Formula & Space group & System & Functional & Minimum surface energy among (010) terminations at the Sn-rich end of the chemical potential range [J m-2] & Work function of the most stable (010) termination in the Sn-rich limit [eV] \\
\hline
orthorhombic Sn5La2 & #65 & face: (0 1 0), rich: Sn & r²SCAN+rVV10 & 0.73 & 4.45 \\